{"compound": "CHf4O", "space_group": "Cmmm, no. 65", "method": "MS-B86bl", "remark": "doubtful: it includes the strain energy of another functional's geometry", "energy relative to the ordered I41md structure [meV atom⁻¹]": 3.830}
{"compound": "niobium molybdenum sulfide Nb2MoS6", "system": "two-dimensional crystal", "method": "DFT-HSE06", "remark": "doubtful: this k-mesh is coarse for a metal", "work function φ [eV]": 6.31}